formula; space group; system; method; result
Nb₆GaGe; Pm3̄; -; WC; density of states within about 0.2 eV of the Fermi level 1.418 states/eV per atom
Pt₅Ni₄Au; P4/mmm; -; DFT (LDA); net moment 0.2 μB/atom
antifluorite rubidium monoxide; -; at 2 GPa; TASK; calculated band gap 4.1 eV
Fr₂Pt₂Br₃Cl₃; R3̄m; -; DFT-r2SCAN; energy of formation -1.1 eV/atom